Calculated properties

Bi7As (bismuth arsenide) (space group R3m, rhombohedral) | PET-MAD-S 1.6 (machine-learned potential) | volume 35.1 Å³ per atom